Formula, Space group, Case, Functional, Result
BiSbO2S, P21/m, -, r2SCAN+D4, formation energy per atom -1.08 eV per atom
Y6WO12, R-3, neutral O vacancy, r2SCAN meta-GGA, vacancy-induced Δμ_tot 0.00 Bohr magnetons
Ta-Ru-Zn compound TaRu2Zn, Fm-3m, -, r2SCAN meta-GGA, magnetic moment 0.00 μ_B/atom
LaMo2O9Sb, C2/c, -, r2SCAN meta-GGA, magnetic moment 0.00 μ_B/atom
Be2SSe3Zn2, Pmn21, -, r2SCAN meta-GGA, formation energy per atom -0.91 eV per atom
Na3LiMo6Se8 (sodium lithium molybdenum selenide), P-1, -, r2SCANh, magnetic moment 0.00 μ_B/atom
Ba2K2O12Ta2TiZr, R-3m, -, r2SCAN meta-GGA, compression modulus 182 GPa
Be4WN4 (beryllium tungsten nitride), P3m1, -, HSE06 hybrid DFT, calculated direct band gap 1.27 eV; calculated Eg (with SOC) 1.14 eV
HgMoO4, C2/c, -, HSE06 hybrid DFT, calculated direct band gap 3.84 eV; calculated Eg (with SOC) 3.53 eV
Sc(O2)(OH)·3H2O, Cm, -, HSE06 hybrid DFT, calculated direct band gap 5.38 eV
Ga6GdO36ScY16, Cm, -, r2SCAN meta-GGA, shear modulus of elasticity 67 GPa; elastic modulus 175 GPa
Mo-Ir compound MoIr2, P21/m, -, r2SCAN meta-GGA, "root-mean-square band velocity at EF 4.64 10⁵ m/s; ωp (E ∥ a) 4.57 eV; plasma frequency for light polarized along b 3.95 eV; ħω_p,c 3.67 eV"
Ta2Co2AlSb (tantalum cobalt aluminum antimonide), I-42d, -, HSE06 hybrid DFT, calculated direct band gap 1.37 eV
Ba-Ni-Bi compound Ba5NiBi2, Pbam, -, r2SCAN meta-GGA, cell volume per atom 41.3 Å3/atom
ScGe5 (scandium germanide), Cmcm, spin-paired calculation, r2SCAN meta-GGA, formation energy per atom -0.11 eV per atom
ordered Mg0.75Zn0.25Te, Pmn21, -, HSE06 hybrid DFT, calculated electronic band gap 3.04 eV
Ti-Co-Be compound Ti6Co8Be15, Fm-3m, (211) surface plane, r2SCAN meta-GGA, surface energy 2.59 J/m²
CuI2LaO, P21/m, -, r2SCAN meta-GGA, magnetic moment 0.00 μ_B/atom
MgTiTeO6, P-31c, -, r2SCAN meta-GGA, formation energy per atom -2.28 eV per atom
Na2MgSnSe4 (sodium magnesium tin selenide), I-42m, -, r2SCAN+rVV10, cell volume per atom 24.5 Å3/atom
CuSSeTb, P21/c, -, "the study of doping limits (r2SCAN, against HSE06's band edges)", p-type Fermi level limit above Ev -0.38 eV; n-type pinning energy below the CBM 0.79 eV
orthorhombic GdO3Ti, -, -, HSE06 hybrid DFT, calculated direct band gap 2.00 eV
Ti7MoN8, R-3m, -, r2SCAN meta-GGA, compression modulus 304 GPa
Nd3Y3Mg23, R3m, -, r2SCAN meta-GGA, cell volume per atom 25.3 Å3/atom